HSE06 predicts that Ba3HfZr2O9 (space group P-3m1) has a heat of formation of -3.43 eV atom⁻¹.
r2SCAN+D3(BJ) predicts that InAl3AsSb3 (space group Cm) has a heat of formation of -0.27 eV atom⁻¹.
LAK gives Al5PAs3Sb (space group Imm2) (remark: doubtful: it includes the strain energy of another functional's geometry) a heat of formation of -0.51 eV atom⁻¹.
HSE06 predicts that PdAgO2 (space group P2/m) has a heat of formation of -0.31 eV atom⁻¹.
r2SCAN gives NiRh3Al8 (space group Pm-3m) a heat of formation of -0.65 eV atom⁻¹.
MACE-MPA-0 (machine-learned potential) gives La2InGe3Al4 (space group Amm2) a heat of formation of -0.36 eV atom⁻¹.
PBEsol predicts that Ca9Te2Se (space group C2/m) has a heat of formation of -0.77 eV atom⁻¹.
PET-MAD-S 1.6+D3(BJ) (machine-learned potential) predicts that KCdSbI5Br (space group P1) has a heat of formation of -1.06 eV atom⁻¹.